DFT results

Task: estimate the PBEsol result for Ca$_2$Sr$_2$As$_2$S (I4/mmm, No. 139) (remark: doubtful).
Answer: electron effective mass 0.12 m0

Q: What does r2SCAN+SOC give for NaMgRhH6 (F-43m)?
A: The electron effective mass is 0.49 m0.